{"compound": "LaFe4Si2", "space_group": "P6_3/mmc", "method": "r²SCAN", "magnetic moment [μB/atom]": 1.28}
{"compound": "PbNd2Si2Se8", "space_group": "Cc", "method": "r2SCAN+rVV10", "remark": "4f moments left out", "magnetic moment [μB/atom]": 0.00}
{"compound": "Ca4AuSb3", "space_group": "I-42d", "method": "r²SCAN", "magnetic moment [μB/atom]": 0.00}
{"compound": "Mg3Co9Si16O39(CN)F9", "space_group": "P1", "method": "r2SCAN+U+rVV10", "remark": "the magnetic order is undecided", "magnetic moment [μB/atom]": 0.27}
{"compound": "ordered CuGe0.25Si0.75O3", "space_group": "Pmm2", "method": "r2SCAN+U+rVV10", "magnetic moment [μB/atom]": 0.00}
{"compound": "InGaTiO5", "space_group": "P-1", "method": "r2SCAN+U", "magnetic moment [μB/atom]": 0.00}
{"compound": "Cu2NiWO5", "space_group": "P4/nmm", "method": "r2SCAN+U", "magnetic moment [μB/atom]": 0.00}
{"compound": "MgNiFeSnSe4", "space_group": "P-4m2", "method": "r2SCAN+rVV10", "magnetic moment [μB/atom]": 0.04}
{"compound": "HfSiF8", "space_group": "P-1", "method": "r2SCAN+rVV10", "magnetic moment [μB/atom]": 0.00}
{"compound": "Ba2Nb5O9", "space_group": "P4/mmm", "method": "r²SCAN", "magnetic moment [μB/atom]": 0.00}
{"compound": "Mn9Fe", "space_group": "C2/m", "method": "r²SCAN", "magnetic moment [μB/atom]": 0.00}
{"compound": "ScMn3P3", "space_group": "Cm", "method": "r2SCAN+rVV10", "magnetic moment [μB/atom]": 0.10}
{"compound": "Li6Ni2MnSc2VMo4O16", "space_group": "P222", "method": "r2SCAN+U", "remark": "the magnetic order is undecided", "magnetic moment [μB/atom]": 0.06}
{"compound": "BaPbAc2Ni2Ru2O12", "space_group": "R-3", "method": "r²SCAN", "remark": "the magnetic order is undecided", "magnetic moment [μB/atom]": 0.10}
{"compound": "Zn8Fe2O11", "space_group": "P2", "method": "r2SCAN+U", "magnetic moment [μB/atom]": 0.00}
{"compound": "IrMoO6", "space_group": "R-3", "method": "r2SCAN+U", "magnetic moment [μB/atom]": 0.00}
{"compound": "NbZnAlSi", "space_group": "Imm2", "method": "r²SCAN", "magnetic moment [μB/atom]": 0.00}
{"compound": "Pt2In2Te5", "space_group": "I4/mmm", "method": "r2SCAN+rVV10", "magnetic moment [μB/atom]": 0.00}
{"compound": "LaLuMg2", "space_group": "Fm-3m", "method": "r²SCAN", "magnetic moment [μB/atom]": 0.00}
{"compound": "RuNb2O7", "space_group": "P2_1/c", "method": "r2SCAN+rVV10", "magnetic moment [μB/atom]": 0.00}
{"compound": "MgHfAl", "space_group": "P3", "method": "r²SCAN", "remark": "the magnetic order is undecided", "magnetic moment [μB/atom]": 0.02}
{"compound": "Cs2SrCdI6", "space_group": "P-3m1", "method": "r2SCAN+rVV10", "magnetic moment [μB/atom]": 0.00}
{"compound": "BiGaO2", "space_group": "P2_1/c", "method": "r2SCAN+rVV10", "magnetic moment [μB/atom]": 0.00}
{"compound": "KNdTc2O6", "space_group": "R32", "method": "r²SCAN", "remark": "4f moments left out", "magnetic moment [μB/atom]": 0.00}